Computed values

With r2SCAN + spin-orbit coupling, we obtain for TiCrB3 [Cmcm] an anisotropy constant K of 0.18 MJ/m³ and a magnetic anisotropy energy (MAE) of 0.048 meV per magnetic atom.
With r²SCAN, we obtain for In6GaSn [#2] (remark: metallic, and in good metals electrons carry most of the heat) a B/G of 4.51, a v_l of 2.82 km/s, a S-wave velocity V_S of 1.17 km/s, an average sound velocity of 1.32 km/s, a Debye temperature T_D of 133 K and a κ_L,min of 0.33 W m⁻¹ K⁻¹.
With r²SCAN, we obtain for HfAu2Zn [#123] a N(E_F) of 0.43 per eV per atom.
Calculations on CrPd5 [#189] with r²SCAN yield a maximum spin moment within an atomic sphere of 3.31 μB.
With r²SCAN, we obtain for SrRh2Ga [#166] a number of 4d electrons per rhodium atom in filled states of 8.6, an E_F-referenced center of mass of the occupied Rh 4d partial DOS of -1.95 eV, a number of 4s electrons per gallium atom in filled states of 1.2, an E_F-referenced center of mass of the occupied Ga 4s partial DOS of -6.75 eV, a number of 4p electrons per gallium atom in filled states of 2.1 and an E_F-referenced center of mass of the occupied Ga 4p partial DOS of -2.98 eV.
Calculations on NaAg2SbBr8 [#10] with r2SCAN+rVV10 yield a calculated E_gap with SO coupling of 0.00 eV.
Calculations on LiH2SI [#51] with r2SCAN+rVV10 yield a H quadrupolar coupling magnitude of 0.135 MHz, a highest nuclear quadrupole resonance frequency of hydrogen of 0.106 MHz, an EFG V_zz (S) of -20.2 ×10²¹ V/m², an electric field gradient asymmetry η at the sulfur nucleus of 0.64, a S quadrupolar coupling magnitude of 33.9 MHz and a highest nuclear quadrupole resonance frequency of sulfur of 18.1 MHz.
Calculations on Ta6PtSb [#200] with r²SCAN yield a net magnetization of 0.14 μB/atom.
With r²SCAN, we obtain for VRh4Pt [#65] a N(E_F) including spin-orbit coupling of 0.71 per eV per atom and a cohesive energy with SOC of 5.46 eV atom⁻¹.
With r2SCAN+rVV10 shifted to the HSE06 gap, we obtain for RbTlS [Pnma] a refractive index extrapolated to infinite wavelength of 2.32, an ε_∞ of 5.39, a 589 nm refractive index of 2.51, a double refraction at long wavelengths of 0.048, a birefringence value (Δn) at λ = 589 nm of 0.042 and an energy at which direct absorption first reaches 1 per micrometre of 2.81 eV.
Calculations on Na5Nd4Ge4O16F [#82] with r²SCAN yield an electron mass m* in the basal (ab) plane of 0.47 m0 and an effective electron mass in the c direction of 0.48 m0.
Calculations on Cs5NbS4Br2 [Amm2] with r2SCAN+rVV10 yield a DOS-weighted average of E − E_VBM over occupied Br 4p states of -1.40 eV.
Calculations on Ca8Pt2Zn [#8] with r²SCAN yield an EFG V_zz (Zn) of -2.27 ×10²¹ V/m², an electric field gradient asymmetry η at the zinc nucleus of 0.80, a Zn quadrupolar coupling magnitude of 6.70 MHz and a highest nuclear quadrupole resonance frequency of zinc of 1.83 MHz.
With r2SCAN+rVV10, we obtain for PaSeCl2 [P21/m] a heat of formation of -1.95 eV atom⁻¹.
With r²SCAN, we obtain for Pd4SnSe8 [#216] a Pd 4d partial density of states at the Fermi level per eV per Pd atom of 0.73, a Sn 5s partial density of states at the Fermi level per eV per Sn atom of 0.22, a Sn 5p partial density of states at the Fermi level per eV per Sn atom of 0.35 and a Se 4p partial density of states at the Fermi level per eV per Se atom of 0.71.
With r²SCAN, we obtain for NaPuMoO4(SeO4) [I-4] an atomic volume of 13.1 Å^3/atom.